{"formula": "InGaZnO₄ (amorphous, quench rate = 270 K/ps)", "case": "O atom (bonded to 1 In, 1 Ga and 2 Zn; 3.13 Å from the defect) at an O vacancy holding one H (charge +1; as H on metal; the missing O was bonded to 1 In and 2 Zn; nearest metals Zn at 1.8 Å, In at 2.2 Å, Zn at 2.3 Å, In at 2.8 Å and Ga at 3.1 Å)", "xc": "DFT-r2SCAN", "remark": "not checked against measurements; a learned potential made the glass; includes a lasting rearrangement of the glass; without the cell's charged background, about 0.2 eV higher per unit of positive charge; with the core hole its sign may differ", "initial-state O 1s binding-energy shift (relative to its element's mean in the defect-free film) [eV]": -0.23, "initial-state O 1s binding-energy shift (relative to the same atom without the defect) [eV]": -0.26}